Computed values

According to r2SCAN+rVV10, lutetium copper sulfide (LuCuS2) (space group No. 14) has a total magnetic moment per atom of 0.00 μB per atom.
According to GGA-PBEsol, molybdenum rhenium oxide (MoReO6) (space group No. 99) has a calculated density of 5.85 g/cm^3 and a total DOS at the Fermi energy of 0.17 per eV per atom.
According to isotropic Eliashberg theory in r2SCAN, the Nb-Be-Ga compound NbBeGa2 (space group No. 139) has a Tc (iso. Eliashberg, r2SCAN) of 0.0 K.
According to r²SCAN, L12 TiZn3 (space group Pm-3m) has a total magnetic moment per atom of 0.00 μB per atom.
According to r2SCAN, for the best-conducting or the mean polarisation, Na4Bi2Te (space group I4/mmm) has a first plasmon energy Ep (best-conducting or mean polarisation) of 2.83 eV.
According to HSE, Tl2BeSiTe4 (space group I-42m) has a calculated band gap Eg of 0.75 eV.
According to r2SCAN+rVV10, barium lead selenide (BaPb4Se5) (space group No. 139) has an E_f of -0.99 eV per atom.
At the r²SCAN level, CsVTeO6 (space group No. 76) shows an E_f of -1.87 eV per atom.